1. MoCl5 in C2/m: GGA-PBE crystal density 2.29 g cm⁻³, decomposition energy ΔE_d (compound minus competing phases) -13 meV per atom, cohesive energy per atom 3.11 eV/atom, DOS at the Fermi level 0.60 per eV per atom; vs measured: MoCl5 (monoclinic, C2/m): density = 2.93 g/cm³ (298 K)
2. La3VO5(OH)3 in P21/m: r²SCAN+U+rVV10 (remark: the magnetic order is undecided) maximum magnetic moment on an individual atom 0.72 μ_B, μ_0M 0.06 T, energy of the lowest non-ferromagnetic order relative to the ferromagnetic state 0.0 meV per magnetic atom